Simulation summary

Compound	Symmetry	Functional	Result
Sr3In3Ge2NbO14	P321	DFT (PBEsol)	formation energy from the elements -2.27 eV atom⁻¹
ordered K0.6Na0.4Br	I4/mmm	DFT (PBEsol)	theoretical energy band gap 4.01 eV
Hf5As4	I4/m	DFT (PBEsol)	density of states within about 0.2 eV of the Fermi energy 0.524 states/eV per atom
Ba2MgSe2F2	P-4m2	DFT (PBEsol)	formation energy from the elements -2.62 eV atom⁻¹